{"formula": "0.5 ML O(3-fold hollow)/Mo(110)-(2×1)", "case": "surface Mo atom (bonded to 10 Mo, and to Cl of the adsorbate; 1.2 Å below the adsorbate-free surface's top heavy atom) beside reacted BCl3 (split into BCl2 (on Mo and O) and Cl (on Mo)), at a coverage of 0.89/nm²", "xc": "r2SCAN+rVV10", "remark": "other products may be lower", "length of the shortest molybdenum–molybdenum bond [Å]": 2.55, "maximum bond distance r_max(Mo–Mo) [Å]": 3.22, "Mo–Cl bond length to the adsorbate [Å]": 2.65}